{"formula": "gaseous GaMe3(thf)⁺", "case": "doublet, cation of: trimethyl(tetrahydrofuran)gallium", "xc": "ωB97X-D3(BJ)", "max Hirshfeld ρ_spin on one CH₃ ligand": 0.77, "Hirshfeld spin population on the tetrahydrofuran ligand": 0.01}